## Br solute atom at the Σ3 (111) symmetric tilt grain boundary about [11̄0] in fcc Cu, one segregated atom for every 0.66 nm² of boundary
r2SCAN results
remark: not checked against measurements
surface binding energy of the solute relative to a substitutional site in bulk Cu, negative for binding, for the site inherited from the cleaved boundary: -3.54 eV